Computed values

[HSE06 hybrid DFT] Ag5Sn2 (P4/mmm): near-Fermi-level density of states (DOS, window half-width ≈ 0.2 eV) = 0.239 states/eV per atom
[PET-OMat-S (machine-learned potential)] rhombohedral Cd3HgS2Se2 (R3m), biaxial ε∥ = +1.6%, (11-20) plane: average volume per atom = 28.7 Å³ per atom
[SevenNet-0 (machine-learned potential)] cubic Be3HgS4 (P-43m), with the lattice vectors of Be3HgSe4: Voigt–Reuss–Hill shear modulus = 21.19 GPa, isotropic Young's modulus in the Voigt–Reuss–Hill (VRH) scheme = 53.84 GPa, elastic stiffness coefficient c11 = 77.00 GPa, elastic stiffness coefficient c12 = 20.16 GPa, elastic stiffness coefficient c44 = 17.38 GPa, VRH Poisson's ratio = 0.271
[HSE06+D3(BJ)] C2CuN2Se2 (C2/m): highest spin magnetic moment among all atomic sites = 0.382 μB
[evGW0@r2SCAN] tetragonal In3AlP2Sb2 (P-4m2): calculated minimum vertical band gap = 0.862 eV
[BLYP] orthorhombic HfCuPb (Pnma): near-Fermi-level density of states (DOS, window half-width ≈ 0.4 eV) = 0.551 states/eV per atom
[DFT (PBEsol)] tetragonal Hf4Fe2IrRh (P4/mmm): total magnetic moment per atom = 0.22 μB per atom
[HSE06 hybrid DFT] tetragonal Co5Al4Ge (P4/mmm) (remark: doubtful): average volume per atom = 11.5 Å³ per atom
[GAM] hexagonal Zr3Hf3GeSi2 (P-62m): formation energy = -0.76 eV/atom
[DFT (PBEsol)] trigonal PbMn2F6 (P-31m): formation energy = -2.28 eV/atom
[HSE06+D3] rhombohedral ZrTiSnS6 (R3), biaxial ε∥ = +1%, (0001) plane: unit-cell edge length a = 6.260 Å, cell parameter along the c axis = 17.92 Å, D_calc = 3.688 g/cm3, mean nearest-neighbour (NN) spacing = 2.470 Å, shortest center-to-vertex distance in the Ti coordination polyhedron = 2.443 Å, maximum first-shell Ti–neighbour separation r_max = 2.443 Å
[DD-RSH-CAM] tetragonal C5H12Te4 (I-4): calculated electronic band gap = 4.28 eV
[HSE06 hybrid DFT] MgCrRh2 (P4/mmm): calculated electronic band gap = 0.00 eV
[DFT-LDA] monoclinic SnSeTe (C2/m), biaxial ε∥ = -0.5%, (100) plane: average volume per atom = 27.0 Å³ per atom
[DFT (PBEsol)] AuInSn (C2/m) (remark: without LO-TO splitting): highest optical phonon frequency at Γ = 147 cm⁻¹
[DFT (PBEsol)] cubic Pb2RuBiO6 (Fm-3m), with the lattice vectors of Ba2RuBiO6: total magnetic moment per atom = 0.29 μB per atom
[DFT (PBEsol)] TiGeO4 (I41/amd) (remark: doubtful): directional harmonic mean hole mass ⟨1/mh*⟩⁻¹ = 1.406 m_e
[HSE06 hybrid DFT] orthorhombic caesium lead bromide, -1.6% [010] uniaxial strain: photon energy at which the absorption coefficient reaches 10 μm⁻¹ = 4.648 eV, 589 nm reflectivity = 11.50 %, optical constant n at 589 nm = 2.026, k (589 nm) = 0.000, optical constant n at 193 nm = 1.799, k (193 nm) = 1.515
[r2SCAN meta-GGA] tetragonal Mn3Fe7Ni2Pd2 (P4mm): total magnetic moment per atom = 2.23 μB per atom
[DFT (PBEsol)] orthorhombic CsRbCaH4 (Cmcm): average volume per atom = 21.5 Å³ per atom
[r2SCAN meta-GGA] rhombohedral MgTa2Pt4Zn (R-3m): average volume per atom = 16.0 Å³ per atom
[DFT (PBEsol)] tetragonal Cr2NiAg (P4/mmm), with the lattice vectors of Cr2NiCu: near-Fermi-level density of states (DOS, window half-width ≈ 0.4 eV) = 0.987 states/eV per atom, highest spin magnetic moment among all atomic sites = 1.456 μB, magnetocrystalline anisotropy energy (positive for an easy axis) = 0.019 meV per atom, K_MCA (> 0 for an easy axis) = 0.275 MJ/m³, orbital magnetic moment of the most magnetic element = -0.006 μB
[PBEsol+SOC] tetragonal VMnAl2 (P4/mmm), biaxial ε∥ = -3%, (001) plane: near-Fermi-level density of states (DOS, window half-width ≈ 0.2 eV) = 0.702 states/eV per atom, highest spin magnetic moment among all atomic sites = 2.364 μB, largest magnitude of the atomic orbital moment μL = 0.018 μB
[DD-RSH-CAM] triclinic C18H4Cl4P4S4 (P-1) (remark: doubtful: the cells may differ in a second way, such as a distortion that only some of them made, so their differences needn't come from the stated change): calculated minimum vertical band gap = 2.462 eV